Computed values

When an Ir substitutional on Ru (Ir_Ru) in Ni1 Ru1 Si2 in P2_1 (12.5% Ir doping) is calculated with r2SCAN meta-GGA, the unit-cell parameter a is 4.558 Å, the b-axis lattice constant is 4.617 Å, the lattice parameter c is 4.568 Å, the doped-site bond distance d_avg, averaged over the 13 nearest neighbours is 2.647 Å and the volume change per atom is 0.169 %.
When Al1 Cu1 Ni2 in Pmm2 is calculated with DFT (PBEsol), the unit-cell parameter a is 2.608 Å, the b-axis lattice constant is 3.463 Å, the lattice parameter c is 5.034 Å, the calculated density is 7.593 g/cm3, the ⟨d_NN⟩ is 2.474 Å and the shortest interatomic distance d_min is 2.472 Å.